Compound  Space group  Functional  Total magnetic moment per atom [μB per atom]
PdCo4Hf5  P4/mmm  DFT (r2SCAN)  0.00
VUBa3S6  R-3c  r²SCAN+rVV10  0.00
VSb2F8  C2/c  r²SCAN+U  0.27
RuNi2Ti  P4/mmm  DFT (r2SCAN)  0.31
NpLi2F8  I4/mmm  DFT (r2SCAN)  0.09
Co2PbCsCl8  R-3  r²SCAN+U+rVV10  0.56
Mn2Ga2S5  P-3m1  r²SCAN+rVV10  0.00
Sr2CaGe2  P4/mbm  DFT (r2SCAN)  0.11
SnMnS2  R-3m  DFT (r2SCAN)  0.95
FeCdCl4  I-4  r²SCAN+U+rVV10  0.00
rubidium ozonide  P2_1  DFT (r2SCAN)  0.00
Eu3Os2O10  C2/m  DFT (r2SCAN)  1.27
TiCuBaS3  Cmcm  DFT (r2SCAN)  0.17
NiMgAgF6  C2/c  r²SCAN+U  0.11
Pt6RhFe2  C2/m  DFT (r2SCAN)  1.09
GaMnPt2  P4/mmm  DFT (r2SCAN)  0.00